First-principles data

| Crystal | Symmetry | Functional | DOS within ~0.2 eV of E_F [states/eV per atom] |
|---|---|---|---|
| CaRuFeP2 | I-4m2 | r2SCAN+SOC | 0.350 |